{"compound": "GeBiGaSe4", "space_group": "I-4m2, no. 119", "method": "PBEsol", "enthalpy of formation [eV per atom]": -0.22}
{"compound": "Si3TiO8", "space_group": "Cmmm", "method": "RPBE", "enthalpy of formation [eV per atom]": -1.84}
{"compound": "Sn2HfGeN4", "space_group": "Cm, no. 8", "method": "PBEsol", "remark": "doubtful", "enthalpy of formation [eV per atom]": -0.39}
{"compound": "LaBiAl2O6", "space_group": "P-3m1, no. 164", "method": "PBE", "enthalpy of formation [eV per atom]": -2.51}
{"compound": "Sn3Pb3C4Ge2", "space_group": "P3m1, no. 156", "method": "rev-vdW-DF2", "enthalpy of formation [eV per atom]": 0.95}
{"compound": "CaCu5", "space_group": "P6/mmm", "method": "RPBE", "enthalpy of formation [eV per atom]": -0.11}
{"compound": "C15 LaPt2", "space_group": "Fd-3m", "method": "WC", "remark": "doubtful: it includes the strain energy of another functional's geometry", "enthalpy of formation [eV per atom]": -1.06}
{"compound": "HfGe2TaO8", "space_group": "C222, no. 21", "method": "LAK", "remark": "doubtful: it includes the strain energy of another functional's geometry", "enthalpy of formation [eV per atom]": -2.54}
{"compound": "stannic sulfide (SnS2)", "space_group": "Fd-3m, no. 227", "measured": "SnS2 (trigonal, P-3m1): formation enthalpy = -168 kJ/mol, or -0.58 eV/atom", "method": "PET-OMAD-S+D3(BJ) (machine-learned potential)", "enthalpy of formation [eV per atom]": -0.59}
{"compound": "Ti2Mo4Co7", "space_group": "R3m", "method": "PW91", "remark": "doubtful: it includes the strain energy of another functional's geometry", "enthalpy of formation [eV per atom]": -0.12}
{"compound": "Sr2CrOF6", "space_group": "Cc, no. 9", "method": "PBE+U", "enthalpy of formation [eV per atom]": -3.52}
{"compound": "Zn4SnSeTe4", "space_group": "P4mm, no. 99", "method": "PBE", "enthalpy of formation [eV per atom]": -0.03}